1. Ge4PbPd8Sn3 (Cm, no. 8): PET-OMAD-S (machine-learned potential) shear modulus (VRH average) 37.60 GPa, polycrystalline Young's modulus (Hill) 102.2 GPa, highest phonon frequency at q = 0 for the cell used in the calculation 229.2 1/cm, excess enthalpy over a mechanical mixture of Pmn21 Pd2SnGe and Pmn21 Pd2PbGe 1.883 meV/atom, ν_VRH 0.359, polycrystalline longitudinal elastic wave velocity vl 4.114 km/s